Calculated properties

PBEsol run on khatyrkite (Al2Cu), under an applied pressure of 3 GPa finished: volumetric strain = -2.582 %
PBEsol run on CuInTe2 (I-42d), under an applied pressure of 6 GPa finished: volumetric strain = -8.949 %
PBEsol run on PbFCl-type BaFCl, under an applied pressure of 3 GPa finished: volumetric strain = -5.331 %
PBEsol run on ordered Mg0.5Zn0.5S0.5Se0.5 (P3m1), under an applied pressure of 3 GPa finished: volumetric strain = -4.451 %